Computed values

1. Pb2Li6NaKO8 [P1]: DFT-LDA (remark: doubtful: it includes the strain energy of another functional's geometry) enthalpy of mixing ΔH_mix from the P-1 end members KLi3PbO4 and NaLi3PbO4 14.51 meV/atom